Simulation summary

regular Si-N bond near the interface of Si4O5N2 on Si(001), 0.9 Å into the Si from interface 1, total charge 0, reaction: Si-N + H2O → Si-OH + H-N; hybrid DFT (HSE06) (remark: one path at one site in one model; the bonds that change differ from those named; not checked against measurements); energy of the initial state relative to the neutral site alone and H2O in the gas -0.22 eV; energy of the transition state relative to the neutral site alone and H2O in the gas 3.64 eV; energy of the final state relative to the neutral site alone and H2O in the gas 1.28 eV
missing O atom near the interface of amorphous Al2O3 with amorphous SiO2, 0.9 Å into the amorphous SiO2 from interface 1, total charge 0, reaction: Si-Si + H2O → Si-OH + H-Si; HISS (remark: one path at one site in one model; an end point may not be fully relaxed; not checked against measurements); energy of the initial state relative to the neutral site alone and H2O in the gas -0.16 eV
O vacancy near the HfO2/SiO2/Si0.75Ge0.25(001) interface (Si0.75Ge0.25 strained to Si), 2.6 Å into the amorphous SiO2 from interface 1, the upper (001) face of Si0.75Ge0.25 against SiO2, total charge 0, reaction: among the atoms of Si-Si + H2O, a step that breaks Si-H and O-H and forms Si-H and O-H; DFT (r2SCAN) (remark: one path at one site in one model; not checked against measurements); energy of the initial state relative to the neutral site alone and H2O in the gas -2.90 eV; energy of the final state relative to the neutral site alone and H2O in the gas -2.90 eV